Computed values

formula & system & method & (2+/0) CTL above the VBM [eV] & (0/2-) CTL above the VBM [eV] \\
\hline
4H-SiC & complex of a hydrogen interstitial defect and a hydrogen interstitial defect & r²SCAN & 0.40 & 2.34 \\